First-principles data

| formula | space group | system | functional | remark | result | experiment |
|---|---|---|---|---|---|---|
| SiO2 | P1 | Se substituting for O (site 8 of 8), 1 in 40 | r²SCAN | doubtful: the cell isn't fully relaxed | computed widest band gap in the vicinity of the Fermi level 4.986 eV; computed HOMO-LUMO gap 4.986 eV | undoped SiO2 (amorphous, fused silica): band gap 9.0 eV (298 K) |
| La3Pt2CuIn3 | P-62m | (10-10) surface, 20.0 Å film | r2SCAN+SOC | doubtful: it includes the strain energy of another functional's geometry | surface formation energy 1.2 J/m^2 | - |
| ZrTiN(001) surface | #12 | 9.9 Å film | r²SCAN | - | surface formation energy 1.8 J/m^2 | - |
| M-carbon (C) | - | neutral Va_{C} defect (site 3 of 4), 32-atom cell | PBEsol+D3 | - | net magnetic moment of the simulation cell (spin only) 2 μB; maximum site-projected spin moment 0.508 μB | - |
| Co5NiAl6 | #10 | - | r2SCAN+rVV10 | - | density of states N(E) averaged over approximately E_F ± 0.4 eV 0.512 states/eV per atom | - |
| BaLaAu4(11-20) surface | #191 | 7.1 Å film | MACE-MPA-0 (machine-learned potential) | - | surface formation energy 0.7 J/m^2 | - |
| phi-AgIn2 | I4/mcm | Lu substituting for In, 1 in 16 | PBEsol | - | energy of substitution -0.9 eV | - |
| Hf3Zr4N7 | R3 | Se substituting for N (site 2 of 3), 1 in 14 | LDA | doubtful: it includes the strain energy of another functional's geometry | energy of substitution 5.0 eV | - |
| MgB2C2 | #58 | neutral C_{B} defect, 60-atom cell | HSE06 | doubtful | net magnetic moment of the simulation cell (spin only) 1 μB | - |
| MgIrRhAl(110) surface | #216 | 10.7 Å film | LDA | - | computed band gap 0.0 eV | - |
| CdSn4Te5 | I4/mmm | (001) surface, 15.5 Å film | PBEsol | doubtful | work function 4.4 eV | - |
| Fe | P6/mmm | (10-10) surface, 7.8 Å film | SCAN+rVV10 | doubtful | spin polarization near E_F -53.25 % | - |